Q: What does MACE-MPA-0 (machine-learned potential) give for kappa-Co3AlC?
A: The volume is 10.3 Å³ per atom.

Q: What does GGA-PBE give for tetragonal In2PAs (#115) (at 2 GPa)?
A: The volume is 27.3 Å³ per atom.